Simulation summary

At the scalar-relativistic Hartree-Fock level, a neutral Mn atom interacting with a neutral Kr atom in vacuum (lowest electronic state found, unrestricted calculation) (remark: unlike r2SCAN's) shows a number of excess majority-spin electrons at a distance of 1.3 Å of 5, a number of excess majority-spin electrons at a distance of 1.4 Å of 5 and a number of excess majority-spin electrons at a distance of 1.5 Å of 5.
At the scalar-relativistic MP2 level, an isolated pair of neutral Nb and Rh atoms (lowest electronic state found, spin-unrestricted) (remark: unlike r2SCAN's) shows a number of excess majority-spin electrons at a distance of 0.45 Å of 2, a number of excess majority-spin electrons at a distance of 0.5 Å of 2 and a number of excess majority-spin electrons at a distance of 0.7 Å of 4.